Relaxed structures from a DFT study of the aqueous equilibrium [Sc(C3H2O4)(H2O)4]⁺ + C3H2O4²⁻ ⇌ [Sc(C3H2O4)2(H2O)2]⁻ + 2 H2O; ligand, in any protonation state: malonate

They can include metastable forms and fragments. Learned potentials proposed many of the starting structures.

A dissolved species (6 C, 8 H, 10 O and 1 Sc atoms, charge -1, singlet), relaxed in B3LYP-D4 in a continuum of water:
25
pbc="F F F"
Sc -0.095 0.508 0.508
O -0.245 -0.887 2.032
C -0.755 -2.071 2.105
O -0.96 -2.654 3.177
C -1.072 -2.774 0.788
C -1.829 -1.945 -0.248
O -1.422 -0.738 -0.455
O -2.77 -2.455 -0.87
H -1.61 -3.708 0.981
H -0.099 -3.026 0.328
O -0.086 1.876 -1.054
C 0.579 1.937 -2.158
O 0.618 2.949 -2.871
C 1.311 0.672 -2.604
C 2.151 -0.028 -1.538
O 1.605 -0.216 -0.381
O 3.293 -0.417 -1.814
H 0.529 -0.05 -2.902
H 1.93 0.888 -3.481
O 1.273 1.709 1.784
O -1.698 1.734 1.399
H -1.758 2.692 1.249
H 0.951 2.489 2.264
H -1.994 1.577 2.31
H 2.155 1.939 1.449

A dissolved species (6 C, 10 H, 11 O and 1 Sc atoms, charge -1, singlet), relaxed in B3LYP-D4 in a continuum of water:
28
pbc="F F F"
Sc -0.034 -0.235 -0.288
O -1.362 0.637 -1.579
C -1.46 0.683 -2.868
O -2.493 1.035 -3.45
C -0.218 0.328 -3.68
C 0.541 -0.934 -3.267
O 0.718 -1.144 -2.01
O 0.988 -1.684 -4.147
H -0.474 0.273 -4.743
H 0.489 1.166 -3.545
O 0.277 0.673 5.429
C 0.225 0.418 4.206
O 1.017 -0.362 3.595
C -0.904 1.117 3.407
C -0.834 0.787 1.947
O -0.13 1.483 1.15
O -1.377 -0.269 1.492
H -0.808 2.202 3.56
H -1.864 0.784 3.826
O 1.615 1.148 -0.859
O 1.395 -1.125 1.124
O -1.105 -2.187 -0.346
H 2.007 1.721 -0.181
H 2.344 0.818 -1.406
H 1.256 -0.835 2.083
H 2.339 -1.011 0.935
H -0.711 -2.907 -0.863
H -1.434 -2.579 0.479

A dissolved species (6 C, 12 H, 12 O and 1 Sc atoms, charge -1, singlet), relaxed in B3LYP-D4 in a continuum of water:
31
pbc="F F F"
Sc 0.548 -0.073 -0.518
O 1.755 0.086 1.23
C 2.204 -0.763 2.084
O 2.883 -0.438 3.072
C 1.851 -2.229 1.862
C 2.024 -2.693 0.421
O 1.502 -1.956 -0.495
O 2.629 -3.749 0.178
H 0.778 -2.334 2.103
H 2.423 -2.868 2.543
O -2.487 2.792 1.964
C -2.397 2.302 0.818
O -1.708 2.817 -0.129
C -3.135 0.991 0.529
C -2.333 -0.242 0.944
O -1.072 -0.234 0.674
O -2.896 -1.195 1.496
H -4.097 0.976 1.055
H -3.32 0.896 -0.552
O -0.813 1.14 -1.919
O -0.549 -1.466 -1.949
O 2.098 0.369 -2.031
O 0.9 2.132 -0.069
H -1.274 1.834 -1.356
H -0.345 1.625 -2.616
H -0.964 -1.059 -2.725
H -0.046 -2.236 -2.258
H 2.042 1.164 -2.584
H 2.425 -0.343 -2.603
H 1.34 2.161 0.796
H 0.033 2.596 0.038

A dissolved species (6 C, 8 H, 10 O and 1 Sc atoms, charge -1, singlet), relaxed in B3LYP-D4 in a continuum of water:
25
pbc="F F F"
Sc -0.026 0.389 0.321
O -0.262 1.229 -1.533
C 0.543 1.471 -2.515
O 0.222 2.155 -3.495
C 1.931 0.838 -2.456
C 2.665 0.944 -1.121
O 2.003 0.638 -0.056
O 3.857 1.28 -1.103
H 1.784 -0.242 -2.643
H 2.557 1.24 -3.26
O -0.122 -1.562 -0.319
C -0.97 -2.522 -0.147
O -0.933 -3.576 -0.793
C -2.029 -2.337 0.937
C -2.735 -0.983 0.971
O -1.997 0.072 0.877
O -3.963 -0.938 1.118
H -2.769 -3.142 0.874
H -1.501 -2.434 1.903
O 0.644 -0.275 2.329
O -0.251 2.421 1.189
H -0.013 -0.404 3.032
H 1.417 0.136 2.749
H 0.444 3.078 1.017
H -0.495 2.525 2.123

A dissolved species with 12 outer waters (6 C, 32 H, 22 O and 1 Sc atoms, charge -1, singlet), relaxed in B3LYP-D4 in a continuum of water:
61
pbc="F F F"
Sc -0.305 0.272 -0.312
O -0.477 -1.338 1.019
C -1.122 -2.451 0.974
O -1.457 -3.069 2.002
C -1.425 -3.047 -0.389
C -2.003 -2.101 -1.437
O -1.619 -0.88 -1.436
O -2.798 -2.559 -2.278
H -2.071 -3.925 -0.283
H -0.456 -3.39 -0.797
O -0.242 1.673 -1.849
C 0.218 1.639 -3.04
O 0.126 2.614 -3.817
C 0.856 0.35 -3.535
C 1.773 -0.372 -2.553
O 1.378 -0.491 -1.332
O 2.843 -0.843 -2.969
H 0.018 -0.34 -3.744
H 1.388 0.527 -4.476
O 1.096 1.25 1.024
O -1.866 1.431 0.544
H -1.959 2.395 0.299
H 0.858 1.53 1.95
H -2.067 1.337 1.523
H 1.977 0.807 1.069
O 1.195 2.666 -6.361
H 0.809 2.639 -5.454
H 0.908 3.516 -6.725
O -3.204 -0.758 -4.348
H -3.539 -1.287 -5.086
H -3.079 -1.404 -3.612
O 3.245 -0.481 0.749
H 2.872 -1.066 1.446
H 2.677 -0.646 -0.037
O -2.108 4.005 -0.121
H -1.486 4.53 0.406
H -1.866 4.193 -1.064
O -2.242 1.231 3.151
H -2.161 0.298 3.469
H -1.373 1.626 3.383
O 0.424 1.94 3.53
H 0.665 1.177 4.117
H 0.832 2.727 3.92
O 0.839 -0.383 4.842
H 1.353 -0.52 5.652
H 1.29 -0.912 4.13
O 1.732 -1.745 2.697
H 0.945 -1.51 2.155
H 1.577 -2.694 2.916
O -1.757 -1.299 4.174
H -1.594 -1.934 3.442
H -0.866 -1.06 4.507
O -1.545 4.525 -2.751
H -1.131 5.391 -2.886
H -0.909 3.871 -3.136
O 0.791 -4.302 3.24
H -0.072 -3.984 2.904
H 0.652 -4.442 4.189
O 4.813 -1.874 -1.283
H 4.107 -1.55 -1.889
H 4.54 -1.505 -0.423

A dissolved species with 12 outer waters (6 C, 34 H, 23 O and 1 Sc atoms, charge -1, singlet), relaxed in B3LYP-D4 in a continuum of water:
64
pbc="F F F"
Sc 0.486 -0.281 -0.353
O -0.344 -1.944 -1.429
C -0.138 -2.481 -2.567
O -0.591 -3.603 -2.884
C 0.699 -1.71 -3.58
C 2.005 -1.203 -2.986
O 1.943 -0.559 -1.887
O 3.082 -1.421 -3.582
H 0.112 -0.824 -3.877
H 0.89 -2.322 -4.467
O -0.576 0.942 -1.679
C -1.138 2.086 -1.644
O -1.944 2.464 -2.523
C -0.778 3.043 -0.52
C -0.666 2.445 0.875
O -0.165 1.287 1.016
O -1.038 3.143 1.85
H 0.229 3.434 -0.759
H -1.467 3.893 -0.51
O 1.664 -1.654 0.829
O -1.169 -1.088 0.897
O 2.287 1.074 0.065
H 1.378 -2.013 1.707
H 2.658 -1.598 0.809
H -1.185 -0.79 1.841
H -1.274 -2.078 0.948
H 2.413 1.163 1.039
H 3.092 0.658 -0.282
O -0.814 -5.289 -0.753
H -1.55 -5.9 -0.915
H -0.805 -4.68 -1.536
O 0.681 -2.603 3.146
H 0.085 -1.88 3.459
H 1.258 -2.824 3.891
O 1.999 1.167 2.799
H 2.126 0.278 3.164
H 1.073 1.17 2.479
O -2.401 0.594 -4.51
H -2.244 1.261 -3.799
H -3.182 0.918 -4.982
O 5.182 -0.992 -1.879
H 4.427 -1.094 -2.517
H 5.466 -0.07 -1.976
O -0.829 1.965 4.284
H 0.09 2.085 4.568
H -0.88 2.414 3.399
O -1.158 -0.619 3.584
H -1.975 -0.917 4.011
H -1.025 0.323 3.878
O 4.335 -1.489 0.679
H 4.636 -1.285 -0.245
H 4.657 -0.749 1.216
O -1.333 -3.704 1.42
H -1.092 -4.301 0.67
H -0.554 -3.655 2.007
O -3.272 4.876 -2.424
H -2.788 4.017 -2.459
H -3.713 4.943 -3.284
O -3.449 0.209 -0.118
H -2.662 -0.268 0.226
H -4.184 -0.117 0.42
O -2.317 5.565 1.585
H -2.405 5.89 2.493
H -1.85 4.7 1.674
